DFT results

* rhombohedral GeTe(11-20)/monoclinic HgCdO2(010) heterointerface: r²SCAN+rVV10 with HSE06 band edges barrier height for holes going from GeTe to HgCdO2 1.96 eV, barrier height for electrons going from HgCdO2 to GeTe 0.818 eV
* P-3m1 Nd2O2Se(01-11) on Pnma Ca2Sn(001): r²SCAN+rVV10 with HSE06 band edges (remark: 4f levels left out) barrier height for holes going from Nd2O2Se to Ca2Sn -2.22 eV, barrier height for electrons going from Ca2Sn to Nd2O2Se 0.383 eV
* monoclinic ScTaO4(010)/hexagonal BeO(10-10) heterointerface: r²SCAN+rVV10 with HSE06 band edges barrier height for holes going from ScTaO4 to BeO -0.677 eV, barrier height for electrons going from BeO to ScTaO4 -4.48 eV
* trigonal BaZnO2(0001)/rhombohedral CuInO2(01-12) heterointerface, lattice match 2: r²SCAN+rVV10 with HSE06 band edges barrier height for holes going from BaZnO2 to CuInO2 -0.895 eV, barrier height for electrons going from CuInO2 to BaZnO2 1.40 eV
* Fd-3m MgRh2O4(110) on Ia-3 Mg3P2(110): r²SCAN+rVV10 with HSE06 band edges barrier height for holes going from MgRh2O4 to Mg3P2 -0.768 eV, barrier height for electrons going from Mg3P2 to MgRh2O4 0.118 eV
* cubic GaAs(110)/cubic AgCl(100) heterointerface: r²SCAN+rVV10 with HSE06 band edges barrier height for holes going from GaAs to AgCl 1.70 eV, barrier height for electrons going from AgCl to GaAs 0.650 eV
* Pm-3m KMgH3(110) on Fd-3m Ge(110): r²SCAN+rVV10 with HSE06 band edges barrier height for holes going from KMgH3 to Ge -3.39 eV, barrier height for electrons going from Ge to KMgH3 -0.442 eV
* cubic BaZrO3(110)/tetragonal Th2N2Te(103) heterointerface: r²SCAN+rVV10 with HSE06 band edges barrier height for holes going from BaZrO3 to Th2N2Te -2.91 eV, barrier height for electrons going from Th2N2Te to BaZrO3 -0.281 eV
* cubic Xe(110)/cubic InP(110) heterointerface: r²SCAN+rVV10 with HSE06 band edges barrier height for holes going from Xe to InP -3.01 eV, barrier height for electrons going from InP to Xe 2.58 eV
* SiC(100) [F-43m]/cubic BaSe(100) heterointerface: r²SCAN+rVV10 with HSE06 band edges barrier height for holes going from SiC to BaSe 1.01 eV, barrier height for electrons going from BaSe to SiC 0.568 eV
* Fm-3m RbH(100) on I-42d CdSnP2(110), fit 3: r²SCAN+rVV10 with HSE06 band edges barrier height for holes going from RbH to CdSnP2 -0.308 eV, barrier height for electrons going from CdSnP2 to RbH 2.40 eV
* C2/c LuNbO4(110) on R-3m Ba3As2O8(01-12): r²SCAN+rVV10 with HSE06 band edges barrier height for holes going from LuNbO4 to Ba3As2O8 0.619 eV, barrier height for electrons going from Ba3As2O8 to LuNbO4 -0.447 eV